With HSE06, we obtain for Ge_C-O_C in diamond (carbon) (charge +1, spin 1/2, about Cs symmetry, nucleus: C with 3 C at 1.48 to 1.50 Å, with the most spin) a principal ¹³C hyperfine coupling constant of smallest magnitude of 60.9 MHz, an intermediate-magnitude principal value of the ¹³C hyperfine tensor of 61.5 MHz, an A(¹³C) principal value (largest in magnitude) of 293 MHz and a core contribution to A_iso(¹³C) of -92.5 MHz.